DFT results

SiO2(101) surface in the α-cristobalite phase with a silanol number of 4.9 OH/nm² (single silanols), etch step (*O)3SiBr + HF(g) → (*O)2SiBrF + *OH (HF breaking the Si-O back bond), 1.63 nm² cell / transition-state theory on r2SCAN+rVV10 (remark: this method missed its lab check on barriers) / log10 of the rate of crossing the barrier in s⁻¹ (from the gas at 1 Torr, per free site, 250 °C) -6.7 / log10 of the rate of crossing the barrier in s⁻¹ (from the gas at 1 Torr, per free site, 600 °C) -3.1 / log10 of the rate constant of crossing the barrier in s⁻¹ (from the adsorbed state, 25 °C) -13.4 / log10 of the rate constant of crossing the barrier in s⁻¹ (from the adsorbed state, 250 °C) -2.4 / log10 of the rate constant of crossing the barrier in s⁻¹ (from the adsorbed state, 600 °C) 3.4
adsorbate-free Si(100)-p(2×2), buckled dimers, etch step NF3(g) → F (on 1 Si) + NF2 (on 1 Si) (NF3 breaking its N-F bond), 1.18 nm² cell / transition-state theory on HSE06-D3(BJ)//r2SCAN+rVV10 (remark: not checked against measurements) / log10 of the rate of crossing the barrier in s⁻¹ (from the gas at 1 Torr, per free site, 25 °C) -1.9 / log10 of the rate of crossing the barrier in s⁻¹ (from the gas at 1 Torr, per free site, 250 °C) -0.3 / log10 of the rate of crossing the barrier in s⁻¹ (from the gas at 1 Torr, per free site, 600 °C) 0.8 / log10 of the rate constant of crossing the barrier in s⁻¹ (from the adsorbed state, 25 °C) 6.9 / log10 of the rate constant of crossing the barrier in s⁻¹ (from the adsorbed state, 250 °C) 9.3